gaseous PdO (name: palladium monoxide) was studied in ωB97M-V without VV10//ωB97X-D3(BJ) (remark: not checked against measurements), where its mean static electronic polarizability equals 5.06 Å³.

gaseous InEtCl (name: chloro(ethyl)indium) was studied in ωB97M-V without VV10//ωB97X-D3(BJ) (remark: not checked against measurements), where its mean static electronic polarizability equals 13.1 Å³.

Within ωB97M-V without VV10//ωB97X-D3(BJ), gaseous YH3 (name: yttrium trihydride) (remark: not checked against measurements) is found to have a mean static electronic polarizability of 7.70 Å³.

Within ωB97M-V without VV10//ωB97X-D3(BJ), gaseous TaH2F (name: fluorodihydridotantalum) (remark: not checked against measurements) is found to have a mean static electronic polarizability of 7.61 Å³.

gaseous ZrF2(NH2) (name: amidodifluorozirconium) was studied in ωB97M-V without VV10//ωB97X-D3(BJ) (remark: not checked against measurements), where its mean static electronic polarizability equals 8.65 Å³.

Within ωB97M-V without VV10//ωB97X-D3(BJ), gaseous MnBr2 (name: manganese dibromide) (remark: not checked against measurements) is found to have a mean static electronic polarizability of 10.7 Å³.

Within ωB97M-V without VV10//ωB97X-D3(BJ), gaseous Ga(CF3) (name: (trifluoromethyl)gallium) (remark: not checked against measurements) is found to have a mean static electronic polarizability of 7.46 Å³.

gaseous SnCl2(NEt2) (name: dichloro(diethylamido)tin) was studied in ωB97M-V without VV10//ωB97X-D3(BJ) (remark: not checked against measurements), where its mean static electronic polarizability equals 19.5 Å³.

Within ωB97M-V without VV10//ωB97X-D3(BJ), gaseous SiF2(NMe2) (name: (dimethylamido)difluorosilicon) (remark: not checked against measurements) is found to have a mean static electronic polarizability of 9.52 Å³.

Within ωB97M-V without VV10//ωB97X-D3(BJ), gaseous IrF(NH2) (name: amidofluoroiridium) (remark: not checked against measurements; a ground state's spin is unsure) is found to have a mean static electronic polarizability of 7.48 Å³.

gaseous AsO2Cl (name: chlorodioxoarsenic) was studied in ωB97M-V without VV10//ωB97X-D3(BJ) (remark: not checked against measurements), where its mean static electronic polarizability equals 7.22 Å³.

Within ωB97M-V without VV10//ωB97X-D3(BJ), gaseous AlBr2 (name: aluminium dibromide) (remark: not checked against measurements) is found to have a mean static electronic polarizability of 11.4 Å³.

gaseous SeBr4 (name: selenium tetrabromide) was studied in ωB97M-V without VV10//ωB97X-D3(BJ) (remark: not checked against measurements), where its mean static electronic polarizability equals 20.7 Å³.

gaseous Zr(MeCp)Me(OMe) (name: methoxo(methyl)(methylcyclopentadienyl)zirconium) was studied in ωB97M-V without VV10//ωB97X-D3(BJ) (remark: not checked against measurements), where its mean static electronic polarizability equals 21.4 Å³.

gaseous RhF3 (name: rhodium trifluoride) was studied in ωB97M-V without VV10//ωB97X-D3(BJ) (remark: not checked against measurements), where its mean static electronic polarizability equals 5.33 Å³.

Within ωB97M-V without VV10//ωB97X-D3(BJ), gaseous CoMe2 (name: dimethylcobalt) (remark: not checked against measurements) is found to have a mean static electronic polarizability of 9.03 Å³.

gaseous TiF(NH3) (name: amminefluorotitanium) was studied in ωB97M-V without VV10//ωB97X-D3(BJ) (remark: not checked against measurements; a ground state's spin is unsure), where its mean static electronic polarizability equals 16.2 Å³.

gaseous InH3(NHMe2) (name: (dimethylamine)trihydridoindium) was studied in ωB97M-V without VV10//ωB97X-D3(BJ) (remark: not checked against measurements), where its mean static electronic polarizability equals 11.7 Å³.

Within ωB97M-V without VV10//ωB97X-D3(BJ), gaseous AlF(OH)2 (name: fluorodihydroxoaluminium) (remark: not checked against measurements) is found to have a mean static electronic polarizability of 4.52 Å³.

Within ωB97M-V without VV10//ωB97X-D3(BJ), gaseous Ir(MeCp)(C2H4) (name: (ethylene)(methylcyclopentadienyl)iridium) (remark: not checked against measurements) is found to have a mean static electronic polarizability of 18.7 Å³.

gaseous Ni(OH) (name: hydroxonickel) was studied in ωB97M-V without VV10//ωB97X-D3(BJ) (remark: not checked against measurements), where its mean static electronic polarizability equals 5.68 Å³.

Within ωB97M-V without VV10//ωB97X-D3(BJ), gaseous AgBr (name: silver monobromide) (remark: not checked against measurements) is found to have a mean static electronic polarizability of 7.42 Å³.

Within ωB97M-V without VV10//ωB97X-D3(BJ), gaseous Pd(allyl)H (name: (allyl)hydridopalladium) (remark: not checked against measurements) is found to have a mean static electronic polarizability of 11.0 Å³.

Within ωB97M-V without VV10//ωB97X-D3(BJ), gaseous RuO2H2 (name: dihydridodioxoruthenium) (remark: not checked against measurements) is found to have a mean static electronic polarizability of 6.53 Å³.

Within ωB97M-V without VV10//ωB97X-D3(BJ), gaseous SiH3(nBu) (name: butylsilane) (remark: not checked against measurements) is found to have a mean static electronic polarizability of 12.0 Å³.

gaseous MoCl2(NCMe)2 (name: bis(acetonitrile)dichloromolybdenum) was studied in ωB97M-V without VV10//ωB97X-D3(BJ) (remark: not checked against measurements), where its mean static electronic polarizability equals 21.2 Å³.

gaseous HfCp2H2 (name: bis(cyclopentadienyl)dihydridohafnium) was studied in ωB97M-V without VV10//ωB97X-D3(BJ) (remark: not checked against measurements), where its mean static electronic polarizability equals 21.1 Å³.

gaseous AlH(OSiMe3) (name: hydrido(trimethylsiloxo)aluminium) was studied in ωB97M-V without VV10//ωB97X-D3(BJ) (remark: not checked against measurements), where its mean static electronic polarizability equals 15.4 Å³.

Within ωB97M-V without VV10//ωB97X-D3(BJ), gaseous AuCl(PH3) (name: chloro(phosphine)gold) (remark: not checked against measurements) is found to have a mean static electronic polarizability of 11.1 Å³.

gaseous Co(C2Me2)(CO)(NO) (name: (2-butyne)(carbonyl)(nitrosyl)cobalt) was studied in ωB97M-V without VV10//ωB97X-D3(BJ) (remark: not checked against measurements; spin-contaminated), where its mean static electronic polarizability equals 16.6 Å³.

gaseous InMe3(PMe3) (name: trimethyl(trimethylphosphine)indium) was studied in ωB97M-V without VV10//ωB97X-D3(BJ) (remark: not checked against measurements), where its mean static electronic polarizability equals 21.5 Å³.

Within ωB97M-V without VV10//ωB97X-D3(BJ), gaseous CuHCl (name: chlorohydridocopper) (remark: not checked against measurements) is found to have a mean static electronic polarizability of 6.58 Å³.